a free-standing (001) film of 6 cation layers cut from polar orthorhombic (Pca21) Hf0.5Zr0.5O2 (polar axis c, Hf and Zr in alternate planes, 1×2 cell, with 2 × (OH⁻ added on the positive face and H⁺ added on the negative face), doped with 2 Gd for Hf and 1 O vacancy per 53 Å² cell, dopants in the outermost cation layer at the polarization's positive face) was studied in LDA on r2SCAN+rVV10 geometries (remark: the same calculation in r2SCAN+rVV10 missed its lab check; includes a lasting rearrangement of the host; the doped film is only metastable with the dopants in the middle), where its dopant segregation energy relative to the middle of the slab (negative = favorable) equals -0.430 eV per Gd. Within LDA on r2SCAN+rVV10 geometries, a free-standing (-111) film of 6 cation layers cut from monoclinic (P21/c) ZrO2 (bare, doped with 2 Gd for Zr and 1 O vacancy per 44 Å² cell, dopants in the second cation layer) (remark: the same calculation in r2SCAN+rVV10 missed its lab check) is found to have a dopant segregation energy relative to the middle of the slab (negative = favorable) of -0.380 eV per Gd.